| Formula | Case | Functional | Remark | log10 D (cm²/s) at 100 °C, EF at the CBM, with trapping in charge state -1 | log10 D (cm²/s) at 200 °C, EF at the CBM, with trapping in charge state -1 | log10 D (cm²/s) at 300 °C, EF at the CBM, with trapping in charge state -1 |
|---|---|---|---|---|---|---|
| interstitial H in amorphous InGaZnO4 of low density (5.53 g/cm³) | 168-atom sample no. 5 | HISS + transition-state theory with r2SCAN prefactors | a learned potential made the glass; the activation energy is too high, to judge by measurements | -22.9 | -18.3 | -15.4 |